First-principles data

cluster of 2 Al atoms on the bare GaN(10-10) surface, lowest-energy isomer identified, without surface reaction
functional: rev-vdW-DF2
remark: the same calculation in r2SCAN+rVV10 missed its lab check
binding energy per atom against isolated adatoms (positive if bound): 0.30 eV
energy to detach one atom as an isolated adatom: 0.60 eV
energy per atom relative to the bulk metal: 0.15 eV
binding energy per atom against free atoms (positive if bound): 3.20 eV